1. monoclinic HfO2 [P21/c], W on Hf's site next to interstitial O: HSE06 (remark: W_Hf–O_i(-2) is lower with its parts further apart; the host may rearrange around W_Hf–O_i(-3)) transition level above valence band (-2/-3) 4.68 eV, transition level below conduction band (-2/-3) 1.01 eV
2. ZnTiF6 [R-3], Nb on Ti's site: HSE06 transition level above valence band (+1/0) 5.02 eV, transition level below conduction band (+1/0) 1.52 eV
3. Li2 Mg2 N1 O9 P3 [P2_13], S_O, 12b position, fractional coordinates 0.01, 0.89, 0.21: r2SCAN with HSE06 band edges (remark: further charges may be stable) transition level above valence band (+1/0) 1.64 eV, transition level below conduction band (+1/0) 5.82 eV
4. N2 Se1 Zr2 [P6_3/mmc], V_Se: DD-RSH-CAM (remark: further charges may be stable) transition level above valence band (+2/+1) 1.16 eV, transition level below conduction band (+2/+1) 0.04 eV, transition level above valence band (+1/0) 1.19 eV, transition level below conduction band (+1/0) 0.01 eV
5. Cu2CdSiSeS3 [Cm], Al on Si's site: r2SCAN with HSE06 band edges transition level above valence band (0/-1) 0.12 eV, transition level below conduction band (0/-1) 1.97 eV
6. NaErS2 [R-3m], Zr on Er's site: r2SCAN with HSE06 band edges (remark: further charges may be stable; 4f levels left out) transition level above valence band (+1/0) 2.38 eV, transition level below conduction band (+1/0) 0.87 eV
7. Cd1 Cu2 Se2 Si1 Te2 [Fmm2], N_Se: HSE06 transition level above valence band (0/-1) 0.04 eV, transition level below conduction band (0/-1) 1.14 eV
8. wurtzite AlN, Al_N: HSE06 transition level above valence band (+1/0) 3.57 eV, transition level below conduction band (+1/0) 2.03 eV, transition level above valence band (0/-1) 4.01 eV, transition level below conduction band (0/-1) 1.59 eV, transition level above valence band (-1/-2) 4.62 eV, transition level below conduction band (-1/-2) 0.98 eV
9. YBi(PO4)2 [I-4m2], interstitial O: HSE06 transition level above valence band (+1/0) 0.74 eV, transition level below conduction band (+1/0) 5.50 eV, transition level above valence band (0/-2) 2.78 eV, transition level below conduction band (0/-2) 3.46 eV
10. F6 Li1 Sb1 [R-3], Si_Sb: HSE06 transition level above valence band (+1/0) 2.03 eV, transition level below conduction band (+1/0) 5.73 eV, transition level above valence band (0/-1) 2.46 eV, transition level below conduction band (0/-1) 5.30 eV
11. BeSnAsP [I212121], O on As's site: HSE06 transition level above valence band (+1/0) 0.24 eV, transition level below conduction band (+1/0) 1.14 eV, transition level above valence band (0/-1) 0.24 eV, transition level below conduction band (0/-1) 1.14 eV, transition level above valence band (-1/-2) 1.25 eV, transition level below conduction band (-1/-2) 0.13 eV
12. Cu2 In2 S3 Te1 [C2], In_Cu: r2SCAN with HSE06 band edges (remark: further charges may be stable) transition level above valence band (+2/0) 0.85 eV, transition level below conduction band (+2/0) 0.19 eV